First-principles data

gaseous InMe(OH2), name: aqua(methyl)indium by ωB97X-D3(BJ) -> zero point energy (ZPE) 1.571 eV, lowest normal-mode frequency (harmonic) 116 cm-1, highest harmonic vibrational frequency 3940 cm-1